Calculations on TaNb$_2$Ge$_2$ (P4/mbm) with PBEsol yield an average DOS within approximately ±0.2 eV of the Fermi level of 0.596 states/eV per atom.

With r2SCAN+SOC, we obtain for the (110) HfNb$_2$CN$_2$ surface (I4mm) (6.7 Å thick film) (remark: doubtful: it includes the strain energy of another functional's geometry) an E$_{surf}$ of 1.61 J/m^2.

Calculations on Pb$_3$Sn$_3$SeTe$_5$ (P2/m) with r²SCAN yield a lattice constant a of 7.844 Å, a lattice parameter b of 4.519 Å and a c of 11.09 Å.

Calculations on Gd-site La (6-fold site) in Gd$_7$RuI$_{12}$ (R$\bar{3}$) (site fraction 1/14) with PBEsol (remark: doubtful) yield a M$_{tot}$ per cell of 93.75 Bohr magnetons and a highest spin moment of any atom of 6.993 Bohr magnetons.

With N12, we obtain for the (110) surface of MnGa2O4 (C2/m) (11.5 Å film) (remark: not the ground state; doubtful: it includes the strain energy of another functional's geometry) an E$_{surf}$ of 0.84 J/m^2.

Calculations on a neutral Ag monovacancy (5-fold site) in Ba$_2$MgAg$_3$Sn$_4$ (P$\bar{4}$m2) (30-atom simulation cell) with HSE06 yield an average DOS within approximately ±0.4 eV of the Fermi level of 0.403 states/eV per atom.

With rev-vdW-DF2, we obtain for a sheet of HfZrTi2Se8 (C2/m) (1 layer) an average DOS within approximately ±0.2 eV of the Fermi level of 0.159 states/eV per atom.

Calculations on a neutral Ba antisite on the Ir site in BaIr$_2$Ga$_9$ (P6/mmm) (24-atom simulation cell) with r²SCAN (remark: doubtful: the result may have an error that comes from the set-up or the analysis) yield an average outward displacement of the defect's nearest neighbors of 0.137 Å.

With HSE06, we obtain for NiPtAl (Pnma) a mean atomic volume of 13.0 Å³/atom.

With HSE06, we obtain for Cu$_2$Ga$_6$As$_3$PTe$_4$ (Fmm2) a crystal density of 5.502 g/cm³, a mean nearest-neighbor separation of 2.485 Å, a lattice constant a of 8.188 Å, a lattice parameter b of 8.189 Å, a c of 23.61 Å and a mean separation ⟨d⟩ between arsenic and its 4 closest neighbors of 2.479 Å.

With HSE06, we obtain for a (110)-oriented film of PdCu$_4$Zn$_5$ (approximately 8 Å thick, with Al on the outermost Zn sites) (remark: doubtful) an average DOS within approximately ±0.2 eV of the Fermi level of 0.217 states/eV per atom.

With PBEsol, we obtain for Si substituting for Fe in L12 FePt3 (Pm-3m) (1 in 8) (remark: not the ground state) an average DOS within approximately ±0.4 eV of the Fermi level of 1.052 states/eV per atom, a spin polarization near E$_F$ of -35.43 %, a M$_{tot}$ per cell of 30.05 Bohr magnetons and a highest spin moment of any atom of 3.207 Bohr magnetons.